DFT results

formula	space group	system	theory	remark	result	experiment
Rb2K2BeAsP	R3m	-3% uniaxial strain along [11-20]	r2SCAN0	-	calculated smallest direct gap 2.437 eV	-
Zr2PtS3Se3	P3m1	-	HISS	-	calculated smallest direct gap 1.934 eV	-
orthorhombic antimony triselenide	Pnma	+2% uniaxial strain along [001]	HSE06+D3	-	calculated smallest direct gap 1.564 eV; energy relative to the unstrained cell 0.960 meV/atom; uniaxial stress, positive in tension 0.557 GPa	unstrained Sb2Se3 (orthorhombic, Pnma): smallest direct gap 1.17 eV (298 K)
LaNbS4	I41/a	-	GW (G0W0@PBEsol)	-	calculated smallest direct gap 2.325 eV	-
HgZnSe2	Cm	at 4 GPa	mTASK	-	calculated smallest direct gap 1.216 eV	-
Ca2SbH	P4/nmm	-	r²SCAN	-	calculated smallest direct gap 1.589 eV	-
RbKZnSn	P21/m	-	DD-r2SCANH	-	calculated smallest direct gap 1.155 eV	-
Pb2SnZnSe4	Pm	-	PBE0	-	calculated smallest direct gap 2.678 eV	-
Li2CdGeSe2Te2	Fmm2	-1% biaxial strain in the (010) plane	HSE	-	calculated smallest direct gap 1.442 eV; energy relative to the unstrained cell 1.062 meV/atom; mean in-plane stress, positive in tension -0.618 GPa	-
BaGaBi	P3m1	-	HSE12s	-	calculated smallest direct gap 0.715 eV	-
SrBePH	P3m1	-	r2SCAN0	-	calculated smallest direct gap 3.992 eV	-
Mg3ZnO4	P3m1	-0.75% biaxial strain in the (0001) plane	mBEEF	-	calculated smallest direct gap 2.902 eV	-
NaNCO	R-3	at 4 GPa	HSE	-	calculated smallest direct gap 6.307 eV	-
Ga3P2As	Pmn21	-	HSE	-	calculated smallest direct gap 2.063 eV	-
RbNa2BN2	I4/mmm	-	rSCAN	-	calculated smallest direct gap 3.026 eV	-
PtSe2Br6	P-1	-	optB86b-vdW	-	calculated smallest direct gap 1.182 eV	-
Ca2STe	R-3m	-	DD-r2SCANH	-	calculated smallest direct gap 3.596 eV	-
Al5P2As2Sb	R3m	at 6 GPa	PBE0	-	calculated smallest direct gap 2.381 eV	-
InGa3Te3Se	P3m1	+0.75% biaxial strain in the (0001) plane	DSH	-	calculated smallest direct gap 1.392 eV	-
ZrTiS4	P-3m1	-	HSE06+D3(BJ)	-	calculated smallest direct gap 1.220 eV	-
Y2SSe2	Immm	-	HSE	-	calculated smallest direct gap 2.409 eV	-
KYO2	P63/mmc	-	HSE	-	calculated smallest direct gap 5.754 eV	-
Pb5S2Se2Te	R3m	-1% uniaxial strain along [0001]	AM05	-	calculated smallest direct gap 0.358 eV	-
CaLu2O4	Fd-3m	-	DD-RSH-CAM	-	calculated smallest direct gap 7.236 eV	-
Li4SrSb2	R-3m	-	mBJ	doubtful: the run may have ended in a false, metastable or unconverged electronic or spin state	calculated smallest direct gap 2.020 eV	-
Ag2InAlO2Se2	P1	-	optPBE-vdW	doubtful: the gap is so narrow that the bands may be crossed or inverted	calculated smallest direct gap 0.319 eV	-
Si2Se	Cmcm	at 2 GPa	HSE	doubtful	calculated smallest direct gap 0.372 eV	-
ScAl2N3	Immm	-	HSE	-	calculated smallest direct gap 3.590 eV	-
NaTaOCl4	C2	-	LDA	-	calculated smallest direct gap 2.638 eV	-
Zn2SiO4	I-42d	-	B1WC	-	calculated smallest direct gap 4.447 eV	Zn2SiO4 (willemite, R-3): band gap 5.4 eV
GaAlSb2	Pmn21	-	GGA-PBEsol	-	calculated smallest direct gap 0.435 eV	-
PbBe2ZnSe4	Pm	-	HSE	-	calculated smallest direct gap 1.856 eV	-